Computed values

VMnP [Pnma] | DFT (r2SCAN) | bulk modulus: 180 GPa